Calculated properties

Li2BaSrSb2 (space group No. 164) (constrained to the Li2BaCaSb2 lattice) was studied in PET-OMAD-S+D3(BJ) (machine-learned potential) (remark: without LO-TO splitting), where its highest Γ-point phonon frequency equals 393 1/cm.
Within r²SCAN, SrCaBr2 (space group R-3m) is found to have an a of 4.364 Å, a length of lattice vector c of 29.36 Å, a mass density of 2.957 g cm⁻³ and an avg. NN distance r_NN of 3.080 Å.
Zr3PtGa5 (space group No. 189) was studied in GGA-PBEsol, where its lowest ω_opt(Γ) (< 0 if imaginary) equals 96.30 1/cm, its phonon resistivity ρ_ph perpendicular to c at room temperature equals 115.6 uOhm cm, its ρ_ph(300 K) along c equals 79.20 uOhm cm, its dimensionless electron–phonon coupling λ_el-ph equals 0.712 and its electron mean free path at room temperature equals 2.444 nm.
Within HSE, Pb6HgS6Se (space group No. 160) is found to have a computed minimum direct band gap of 1.637 eV.